With DFT-HSE06, we obtain for CuSnBi in R-3m, rhombohedral a theoretical band gap of 0.00 eV.

With DFT-HSE06, we obtain for Ti3NiTe6 in R-3, rhombohedral (remark: without LO-TO splitting) a highest zone-center phonon of 278 cm⁻¹.

With PET-OMat-S (machine-learned potential), we obtain for Sr4PdAg3 in R-3m, rhombohedral a shear modulus (Hill average) of 13.94 GPa, a Young's modulus (Hill average) of 36.56 GPa, an elastic constant C11 of 50.42 GPa, an elastic constant C12 of 23.55 GPa, an elastic constant C13 of 22.07 GPa and an elastic constant C33 of 54.11 GPa.

Calculations on Rh6Zn3Al2Ga in Cmmm, orthorhombic with DFT-PBEsol yield a formation energy of -0.73 eV per atom.

With DFT-r2SCAN, we obtain for MgCuF6 in C2/m, monoclinic a density of states within about 0.2 eV of the Fermi level of 0.430 states/eV per atom.

With DFT-r2SCAN, we obtain for TiTaRe2Mo2 in Imm2, orthorhombic (at 20 GPa) a density of states within about 0.2 eV of the Fermi level of 0.967 states/eV per atom.

Calculations on CaFeOTe in P21/m, monoclinic (-1% biaxial strain in the (001) plane) with DFT-r2SCAN yield a largest spin moment on one atom of 3.407 μB, an energy relative to the unstrained cell of 1.903 meV/atom and a mean in-plane stress, positive in tension of -1.395 GPa.

With DFT-HSE06, we obtain for ordered Mg0.5Hg0.5SnAs2 in I-4, tetragonal a theoretical smallest direct gap of 0.434 eV.

Calculations on CaRuCuSi2 in I-4m2, tetragonal (-1% biaxial strain in the (001) plane) with DFT-HSE06 yield a density of states within about 0.2 eV of the Fermi level of 0.446 states/eV per atom.

With DFT-PBEsol, we obtain for KZnCl3 in Pm-3m, cubic a formation energy of -1.47 eV per atom.

With HSE12s, we obtain for Mn2Rh3Ge in P63/mmc, hexagonal (remark: not the ground state) a magnetic moment of 1.55 μB per atom.

Calculations on Ru5NiAl6 in Cmmm, orthorhombic with PET-OMat-S (machine-learned potential) yield a bulk modulus of 188 GPa.

With DFT-HSE06, we obtain for Ruddlesden–Popper Li2SrNb2O7 in I4/mmm, tetragonal (+1% biaxial strain in the (001) plane, other dimensions held) a theoretical smallest direct gap of 3.489 eV, an energy relative to the unstrained cell of 2.833 meV/atom and a mean in-plane stress, positive in tension of 4.223 GPa.

With RPA@r2SCAN, we obtain for LiCoN in Pmn21, orthorhombic (remark: doubtful: it includes the strain energy of another functional's geometry) a formation energy of -0.17 eV per atom.

With DFT-HSE06, we obtain for La2Rh3Cd in R-3m, rhombohedral a theoretical band gap of 0.00 eV.

Calculations on Li2ZnGeTe4 in I-42m, tetragonal with DFT (LDA) yield a theoretical smallest direct gap of 0.463 eV.

With evGW0@r2SCAN, we obtain for SiH2Br2 in C2/c, monoclinic a theoretical band gap of 7.96 eV.

With DFT-r2SCAN, we obtain for CuAl in Pm-3m, cubic a density of 5.824 g/cm³, a mean distance to the nearest neighbour of 2.559 Å, a lattice constant a of 2.955 Å and a mean distance from the Cu site to its 8 nearest neighbours of 2.559 Å. As measured, CuAl (η, C2/m) has a density of 5.31 g/cm³.

Calculations on Sc2AlNbO7 in Cm with DFT-r2SCAN yield a median energy of the optical transitions of 8.515 eV.

With MACE-MPA-0 (machine-learned potential), we obtain for CaPtGa6 in P4/mmm, tetragonal a formation energy of -0.47 eV per atom.

Calculations on C14H14N4O4 in P-1, triclinic (+1.5% biaxial strain in the (100) plane) with DFT-r2SCAN (remark: doubtful) yield an electron effective mass of 4.69 electron masses.

Calculations on Ta5Ni in Cmmm, orthorhombic with EAM (force field) yield a volume of 16.9 Å³ per atom.

Calculations on Cu2SiSe3 in Cm, monoclinic (Cm order) with DFT-r2SCAN yield a reflectance at 589 nm of 30.47 %, a refractive index at 589 nm of 3.186, an extinction coefficient at 589 nm of 0.897, a refractive index at 193 nm of 2.191 and an extinction coefficient at 193 nm of 1.994.

With DFT-r2SCAN, we obtain for Ru3Rh2Co2 in C2/m, monoclinic a density of states within about 0.2 eV of the Fermi level of 1.150 states/eV per atom, a spin polarisation near the Fermi level of -11.98 % and a largest spin moment on one atom of 1.860 μB.